Simulation summary

formula	case	method	remark	result
O vacancy decorated with 2 H atoms near the amorphous HfO$_2$/amorphous SiO$_2$ interface	a-HfO$_2$ side of interface 1, d = 0.3 Å	TASK	one site in one model; a metastable level in HSE06; the same calculation in HSE06 missed its lab check	ε(+2/+1) − E$_{VBM}$, a-HfO$_2$ 3.91 eV; ε(-1/-2) − E$_{VBM}$, a-HfO$_2$ 3.84 eV
O vacancy near the amorphous HfO$_2$/amorphous Al$_2$O$_3$ interface	interface 2, depth 0.5 Å into a-HfO$_2$, CN(Al) = 1, CN(Hf) = 3	TASK	one site in one model; not converged with the cell's size; a lower structure may be missing; the same calculation in HSE06 missed its lab check	ε(+2/0) − E$_{VBM}$, a-HfO$_2$ 3.58 eV